tetragonal perovskite strontium stannate
functional: DFT (r2SCAN)
ρ: 6.38 g/cm³
energy relative to competing phases: 7 meV/atom
cohesive energy of the solid: 5.19 eV/atom
experiment: SrSnO3 (orthorhombic, Pnma): density = 6.56 g/cm³ (powder, X-ray density)

ScZr₂NbGa₂ (space group No. 164)
functional: DFT (r2SCAN)
ρ: 6.61 g/cm³
cohesive energy of the solid: 5.05 eV/atom
electronic DOS g(EF): 0.508 per eV per atom

ζ-Ta₄C₃ (space group No. 166)
functional: DFT (r2SCAN)
ρ: 14.68 g/cm³
energy relative to competing phases: -2 meV/atom
cohesive energy of the solid: 8.53 eV/atom
electronic DOS g(EF): 0.20 per eV per atom

MgThN₂ (space group No. 156)
functional: r2SCAN+rVV10
ρ: 7.31 g/cm³
energy relative to competing phases: 116 meV/atom
cohesive energy of the solid: 5.84 eV/atom

ordered SiI₀.₅Cl₀.₅ (space group No. 156)
functional: r2SCAN+rVV10
ρ: 3.24 g/cm³
energy relative to competing phases: 111 meV/atom
cohesive energy of the solid: 3.59 eV/atom

hexagonal Li3Sb (space group P63/mmc)
functional: DFT (r2SCAN)
ρ: 3.00 g/cm³
energy relative to competing phases: -84 meV/atom
cohesive energy of the solid: 2.56 eV/atom
experiment: density = 2.98 g/cm³ (α, Na3As type, X-ray density)

Ca₂GaSiC₆ (space group No. 160)
functional: DFT (r2SCAN)
ρ: 2.97 g/cm³
cohesive energy of the solid: 5.97 eV/atom
electronic DOS g(EF): 0.20 per eV per atom

YbCl₂ (ytterbium(II) chloride) (space group No. 58)
functional: r2SCAN+rVV10
ρ: 5.00 g/cm³
energy relative to competing phases: 23 meV/atom
cohesive energy of the solid: 4.29 eV/atom
experiment: YbCl2 (Pbca): density = 5.27 g/cm³

ZnP₂ (zinc diphosphide) (space group No. 96)
functional: DFT (r2SCAN)
ρ: 4.03 g/cm³
energy relative to competing phases: 180 meV/atom
cohesive energy of the solid: 2.90 eV/atom
experiment: ZnP2 (phase not stated): density = 3.51 g/cm³

Ti₃Te (space group No. 223)
functional: r2SCAN+rVV10
ρ: 6.51 g/cm³
energy relative to competing phases: 40 meV/atom
cohesive energy of the solid: 4.71 eV/atom
electronic DOS g(EF): 1.21 per eV per atom

K₂LiTlF₆ (space group No. 225)
functional: DFT (r2SCAN)
ρ: 4.61 g/cm³
energy relative to competing phases: 25 meV/atom
cohesive energy of the solid: 3.75 eV/atom

MgRh₆P₄ (space group No. 187), NM calculation
functional: DFT (r2SCAN)
ρ: 8.42 g/cm³
cohesive energy of the solid: 5.16 eV/atom
electronic DOS g(EF): 0.398 per eV per atom

Sr₂RuH₆ (space group No. 225)
functional: r2SCAN+rVV10
ρ: 4.35 g/cm³
energy relative to competing phases: -252 meV/atom
cohesive energy of the solid: 3.44 eV/atom
experiment: density = 4.25 g/cm³ (fluorite-type metal lattice)

Na₂LiAlF₆ (space group No. 15)
functional: r2SCAN+rVV10
ρ: 2.80 g/cm³
cohesive energy of the solid: 4.72 eV/atom

Ba₃SrB₈S₁₆ (space group No. 16)
functional: DFT (r2SCAN)
ρ: 3.09 g/cm³
energy relative to competing phases: 24 meV/atom
cohesive energy of the solid: 4.86 eV/atom

Hf₂Mo₃Ge (space group No. 194)
functional: DFT (r2SCAN)
ρ: 11.34 g/cm³
energy relative to competing phases: 78 meV/atom
cohesive energy of the solid: 5.88 eV/atom
electronic DOS g(EF): 0.71 per eV per atom

LiInS₂ (lithium indium sulfide) (space group No. 65)
functional: DFT-PBEsol
ρ: 3.27 g/cm³
experiment: LiInS2 (orthorhombic, Pna21): density = 3.54 g/cm³

CsPd₂Br₉ (space group No. 187), NM calculation
functional: r2SCAN+rVV10
ρ: 3.85 g/cm³
cohesive energy of the solid: 2.42 eV/atom

TiCoB (space group No. 189)
functional: DFT (r2SCAN)
ρ: 6.44 g/cm³
energy relative to competing phases: 17 meV/atom
cohesive energy of the solid: 5.88 eV/atom
electronic DOS g(EF): 0.27 per eV per atom

Tl₂BrF (space group No. 166)
functional: rev-vdW-DF2
ρ: 7.49 g/cm³
energy relative to competing phases: 35 meV/atom

CaMg₂Si₃ (space group No. 191)
functional: DFT-PBEsol
ρ: 2.46 g/cm³
electronic DOS g(EF): 0.46 per eV per atom

TlHgTaS₄ (space group No. 82)
functional: DFT-PBE
ρ: 5.67 g/cm³
energy relative to competing phases: 71 meV/atom
cohesive energy of the solid: 3.77 eV/atom

LaBN (space group Cmcm)
functional: DFT (r2SCAN)
ρ: 6.33 g/cm³
cohesive energy of the solid: 6.19 eV/atom
electronic DOS g(EF): 0.273 per eV per atom

Zr6MoTe2 (space group P-62m)
functional: DFT-PBEsol
ρ: 7.82 g/cm³
electronic DOS g(EF): 1.24 per eV per atom

ThS (thorium monosulfide) (space group No. 194)
functional: DFT (r2SCAN)
ρ: 9.26 g/cm³
energy relative to competing phases: 55 meV/atom
cohesive energy of the solid: 6.43 eV/atom
electronic DOS g(EF): 0.62 per eV per atom
experiment: ThS (Fm-3m): cohesive energy = 6.55 eV per atom (heat of atomization); ThS (NaCl type, Fm-3m): density = 9.56 g/cm³ (X-ray density, X-ray diffraction)

Li₇Sr₄Pt₄Al₈ (space group No. 166)
functional: DFT (r2SCAN)
ρ: 4.64 g/cm³
cohesive energy of the solid: 3.63 eV/atom

LiSbSe2 (space group C2/c)
functional: r2SCAN+rVV10
ρ: 5.06 g/cm³
energy relative to competing phases: -3 meV/atom
cohesive energy of the solid: 3.17 eV/atom
electronic DOS g(EF): 0.02 per eV per atom

Ac₃MgAlS₇ (space group No. 173)
functional: DFT (r2SCAN)
ρ: 5.31 g/cm³
energy relative to competing phases: -29 meV/atom
cohesive energy of the solid: 5.24 eV/atom

TbMgNi₄H₄ (space group No. 31)
functional: DFT (r2SCAN)
ρ: 7.29 g/cm³
energy relative to competing phases: 58 meV/atom
electronic DOS g(EF): 0.19 per eV per atom

Bi₆TeO₁₂ (space group No. 148)
functional: DFT (r2SCAN)
ρ: 8.79 g/cm³
cohesive energy of the solid: 3.91 eV/atom

LaCo₂B₂ (space group No. 139)
functional: r2SCAN+rVV10
ρ: 7.08 g/cm³
energy relative to competing phases: -50 meV/atom
cohesive energy of the solid: 5.80 eV/atom
electronic DOS g(EF): 0.40 per eV per atom

Sr3Ga2Ge4O14 (space group P321)
functional: DFT (r2SCAN)
ρ: 5.10 g/cm³
energy relative to competing phases: 0 meV/atom
cohesive energy of the solid: 5.23 eV/atom